[PET-OMAD-S (machine-learned potential)] trigonal C4 Mo1 Si2 W1 (P3m1), biaxially strained by +1% in the (0001) plane: volume = 11.6 Å³/atom
[rev-vdW-DF2] monoclinic Ge2 Se1 Te1 (P2_1/m): volume = 25.8 Å³/atom